Calculated properties

formula  system  functional  remark  lower end of the band's harmonic frequency range [1/cm]  ν̃_harm of the band's highest-wavenumber component [1/cm]  harmonic frequency (E ⊥ surface) [1/cm]  infrared absorption wavenumber (harmonic approx., in-plane field) [1/cm]
alpha-cristobalite SiO2 (101) surface carrying 4.9 × 10¹⁴ single silanols/cm²  band of the antisymmetric C-H stretch of CH3 bonded to Si (6 modes per cell) at the reacting site before the step O-SiMe3* + Si2Cl6 → O-Si(SiCl3)Cl2* + SiMe3Cl (earlier: SiMe3(NMe2) binds at O-H and loses NMe2 as HNMe2; SiCl3 = trichlorosilyl), 1.6 nm² supercell  r2SCAN+rVV10  such values missed their lab check in r2SCAN+rVV10  3089  3098  3097  3091